Simulation summary

According to HSE06+D3(BJ), monoclinic ordered ScAl0.5In0.5Se3 (space group Cm) has a calculated lowest direct band-gap energy E_dir of 1.934 eV.
According to r²SCAN, triclinic ordered Mg0.25Cd0.25Hg0.5Se (space group P-1) ((010)-plane biaxial strain: +2.4%, cell clamped out of plane) has a calculated lowest direct band-gap energy E_dir of 1.664 eV.
At the GW (G₀W₀@r²SCAN) level, stannite Cu2ZnSiTe4 (space group I-42m) (+3% biaxial strain in the (110) plane) shows a calculated lowest direct band-gap energy E_dir of 0.728 eV. When unstrained Cu2ZnSiTe4 (stannite, I-42m) is measured, the band gap is 1.47 eV (300 K, direct).
According to HSE, monoclinic PdSiSe3 (space group C2/m) (+2% uniaxial deformation along [100]) has a calculated lowest direct band-gap energy E_dir of 2.142 eV.
At the GW (G₀W₀@r²SCAN) level, monoclinic Ag2SiS3 (space group P21/c) (+2% uniaxial deformation along [010]) shows a calculated lowest direct band-gap energy E_dir of 2.648 eV.
At the GGA-PBEsol level, monoclinic BaSn2O3 (space group C2/c) shows a calculated lowest direct band-gap energy E_dir of 1.508 eV.
According to r²SCANh, trigonal ordered In0.5Sc0.5N (space group P-3m1) (in the unit cell of GaScN2) has a calculated lowest direct band-gap energy E_dir of 3.007 eV.
At the GLLB-SC level, Ga4TiO8 (space group C2/m) (at 4 GPa) shows a calculated lowest direct band-gap energy E_dir of 4.901 eV.